Calculated properties

[PET-MAD-S 1.6 (machine-learned potential)] RaSrSTe [Cm]: formation energy per atom = -2.11 eV/atom